Task: estimate the TASK result for Mn2NiPtS4O16 [C2/m].
Answer: net spin moment 0.42 Bohr magnetons per atom

Q: What does GGA-PBEsol give for Fe3CoNi12 [Amm2, No. 38]?
A: The net spin moment is 1.10 Bohr magnetons per atom.